r2SCAN gives a substitutional phosphorus impurity at the nitrogen site in β-Si₃N₄ (defect charge +2, at the N position coordinated by 3 silicon atoms at 1.73 Å) (remark: such values missed their lab check) an initial-state N 1s core-level binding energy shift relative to the pristine crystal for an atom 1.8 Å from the defect center of 3.87 eV, an average change in nitrogen 1s binding energy from its perfect-crystal value for 3 atoms 2.8 Å from the defect center (initial-state approximation) of 1.15 eV, an average change in nitrogen 1s binding energy from its perfect-crystal value for 3 atoms 3.0 Å from the defect center (initial-state approximation) of 1.02 eV, an average change in nitrogen 1s binding energy from its perfect-crystal value for 3 atoms 3.2 Å from the defect center (initial-state approximation) of 1.19 eV and an initial-state N 1s core-level binding energy shift relative to the pristine crystal for an atom 3.3 Å from the defect center of 1.37 eV.

r2SCAN predicts that a substitutional arsenic impurity at the nitrogen site in AlN (in the q = 0 charge state) (remark: such values missed their lab check) has a mean N 1s BE shift vs. defect-free bulk in the initial-state approximation (3 atoms 3.2 Å from the defect centre, lower-valued of 2 groups at this distance) of -0.15 eV, an initial-state N 1s core-level binding energy shift relative to the pristine crystal, averaged over 7 atoms at 3.2 Å from the defect center (higher value of 2 inequivalent site types at that distance) of -0.04 eV and an initial-state N 1s core-level binding energy shift relative to the pristine crystal for an atom 4.9 Å from the defect center of 0.31 eV.